First-principles data

1. SnO$_{2}$ (P42/mnm) at a substitutional As doping level of 5.7×10²⁰/cm³ (2.08% of Sn positions), periodic neutral impurities, r2SCAN lattice of the undoped host, spin-orbit coupling neglected: LAK on r2SCAN geometries (remark: not checked against measurements) Fermi level above the conduction band edge 0.810 eV
2. P-4m2 phase of Si$_{3}$Ge with tellurium substituted for 3.12% of its germanium atoms (3.8×10²⁰ dopants per cm³), non-SOC calculation, ordered alloy host at its undoped r2SCAN lattice constants, periodic neutral impurity array: DFT-r2SCAN (remark: not checked against measurements; the sampled k-points may miss some valleys) Fermi level above the conduction band edge 0.488 eV
3. H-doped cubic SrTiO$_{3}$ (Pm-3m) with 2.08% of the O sites substituted (1.0×10²¹ cm⁻³), periodic neutral impurities, r2SCAN lattice of the undoped host, spin-orbit coupling neglected: TASK on r2SCAN geometries (remark: not checked against measurements) Fermi level above the conduction band edge (undoped host with as many electrons in rigid bands) 0.137 eV, density of states at the Fermi level (undoped host with as many electrons in rigid bands) 1.5e+22 per eV per cm³
4. Zn$_{2}$SnO$_{4}$ (P$_{4122}$), with 3.12% of O replaced by H (1.5 × 10^21 cm^-3), periodic dopant array (neutral), site among 3 Zn and 1 Sn, lattice not relaxed for doping (undoped r2SCAN), site symmetry 1, without SOC: TASK on r2SCAN geometries (remark: not checked against measurements) Fermi level above the conduction band edge (undoped host with as many electrons in jellium) 1.301 eV
5. hexagonal GaN (P63mc) with Ti substituting for 6.25% of the Ga atoms (2.7×10²¹ cm⁻³), neutral dopant array, unrelaxed cell (undoped r2SCAN lattice), site symmetry m, SOC off: LAK on r2SCAN geometries (remark: not checked against measurements; another form is close in energy, and other methods may prefer it; the band is ill-defined, so it's taken as rigid; dopant states pin the Fermi level, so the carrier count is an estimate) Fermi level above the conduction band edge 0.459 eV
6. F-43m ZnTe host with chlorine incorporated at 1.56% of the tellurium lattice positions (2.8×10²⁰ cm⁻³), neutral dopants in a periodic supercell, lattice constants fixed at the undoped r2SCAN+rVV10 values, without SOC: DFT-r2SCAN (remark: not checked against measurements; the Fermi level is uncertain; the sampled k-points may miss some valleys) Fermi level above the conduction band edge 0.653 eV
7. Zn$_{2}$SnO$_{4}$ (P$_{4122}$), with 3.12% of O replaced by F (1.5 × 10^21 cm^-3), periodic dopant array (neutral), site among 3 Zn and 1 Sn, lattice not relaxed for doping (undoped r2SCAN), site symmetry 1, without SOC: TASK on r2SCAN geometries (remark: not checked against measurements; another form is close in energy, and other methods may prefer it) Fermi level above the conduction band edge (undoped host with as many electrons in rigid bands) 1.286 eV, density of states at the Fermi level (undoped host with as many electrons in rigid bands) 2.3e+21 per eV per cm³
8. α-Ga$_{2}$O$_{3}$ (R-3c) doped with Ti on 3.12% of the Ga sites (1.3×10²¹ cm⁻³), neutral-dopant supercell, cell held at the pristine r2SCAN lattice, point symmetry 1 at the site, spin-orbit coupling omitted: DFT-r2SCAN (remark: not checked against measurements; another form is close in energy, and other methods may prefer it; dopant states pin the Fermi level, so the carrier count is an estimate) Fermi level above the conduction band edge (undoped host with as many electrons in rigid bands) 0.161 eV, density of states at the Fermi level (undoped host with as many electrons in rigid bands) 3.8e+20 per eV per cm³
9. MgZnO$_{2}$:In (space group Pmc2₁) with In substituting 6.25% of Mg, [In_Mg] = 1.3×10²¹ cm⁻³, non-SOC calculation, ordered alloy host at its undoped r2SCAN lattice constants, periodic neutral impurity array: TASK on r2SCAN geometries (remark: not checked against measurements; the Fermi level is uncertain) Fermi level above the conduction band edge 0.832 eV
10. cubic SiC (3C, F-43m) with 6.25% of the carbon atoms replaced by selenium (3.0×10²¹ cm⁻³), periodic neutral impurities, r2SCAN lattice of the undoped host, spin-orbit coupling neglected: LAK on r2SCAN geometries (remark: not checked against measurements; the Fermi level is uncertain) Fermi level above the conduction band edge 1.047 eV
11. Zn$_{2}$SnO$_{4}$ (P$_{4122}$), with 6.25% of Zn replaced by Zr (1.5 × 10^21 cm^-3), ordered array of neutral impurities, 6 nearest-neighbor O, pure host's r2SCAN lattice, local symmetry 2, spin-orbit coupling neglected: TASK on r2SCAN geometries (remark: not checked against measurements; another form is close in energy, and other methods may prefer it) Fermi level above the conduction band edge (undoped host with as many electrons in jellium) 1.841 eV
12. anatase TiO$_{2}$ (I41/amd) with a 1.56% Ta fraction on the Ti sublattice (4.6×10²⁰ cm⁻³), periodic neutral impurities, r2SCAN lattice of the undoped host, spin-orbit coupling neglected: LAK on r2SCAN geometries (remark: not checked against measurements) Fermi level above the conduction band edge (undoped host with as many electrons in jellium) 0.206 eV
13. GaN (P63mc) with Cl on 2.78% of the N sites (1.2×10²¹ cm⁻³), periodic array of neutral dopants, at the undoped r2SCAN lattice, no spin-orbit coupling: HSE06 on r2SCAN geometries (remark: not checked against measurements) Fermi level above the conduction band edge (undoped host with as many electrons in jellium) 1.899 eV
14. R3m phase of InGaZnO$_{4}$ with tungsten impurities occupying 6.25% of the gallium lattice sites (7.7×10²⁰ per cm³), Ga and Zn in separate layers, periodic neutral dopants, undoped r2SCAN lattice, site symmetry 3m, no SOC: TASK on r2SCAN geometries (remark: not checked against measurements; another form is close in energy, and other methods may prefer it) Fermi level above the conduction band edge 0.904 eV
15. diamond (Fd-3m) with As on 3.12% of the C sites (5.5×10²¹ cm⁻³), periodic array of neutral dopants, at the undoped r2SCAN lattice, no spin-orbit coupling: TASK on r2SCAN geometries (remark: not checked against measurements) Fermi level above the conduction band edge (undoped host with as many electrons in rigid bands) 0.674 eV, density of states at the Fermi level (undoped host with as many electrons in rigid bands) 1.4e+22 per eV per cm³
16. Zn$_{2}$SnO$_{4}$ (P$_{4122}$), with 6.25% of Zn replaced by Hf (1.5 × 10^21 cm^-3), ordered array of neutral impurities, 6 nearest-neighbor O, pure host's r2SCAN lattice, local symmetry 2, spin-orbit coupling neglected: LAK on r2SCAN geometries (remark: not checked against measurements; another form is close in energy, and other methods may prefer it) Fermi level above the conduction band edge 1.828 eV
17. Cl-substituted ZnTe (F-43m, Te-site dopant fraction 6.25%, dopant concentration 1.1×10²¹ cm⁻³), neutral dopants in a periodic supercell, lattice constants fixed at the undoped r2SCAN+rVV10 values, without SOC: DFT-r2SCAN (remark: not checked against measurements) Fermi level above the conduction band edge (undoped host with as many electrons in rigid bands) 0.693 eV, density of states at the Fermi level (undoped host with as many electrons in rigid bands) 7.2e+21 per eV per cm³
18. crystalline InGaZnO$_{4}$ (R3m) at a substitutional Sb doping level of 3.1×10²¹/cm³ (Zn-site fraction 25%), crystal with Ga and Zn on separate layers, periodic array of neutral dopants, at the pristine r2SCAN lattice, dopant site point group 1, spin-orbit coupling not included: HSE06 on r2SCAN geometries (remark: not checked against measurements; the host is distorted throughout the cell; another form is close in energy, and other methods may prefer it) Fermi level above the conduction band edge (undoped host with as many electrons in jellium) 2.116 eV
19. cubic SrTiO3 (Pm-3m) with H on 1.23% of the O sites (6.2×10²⁰ cm⁻³), periodic array of neutral dopants, at the undoped r2SCAN lattice, no spin-orbit coupling: LAK on r2SCAN geometries (remark: not checked against measurements) Fermi level above the conduction band edge (undoped host with as many electrons in rigid bands) 0.108 eV, density of states at the Fermi level (undoped host with as many electrons in rigid bands) 9.5e+21 per eV per cm³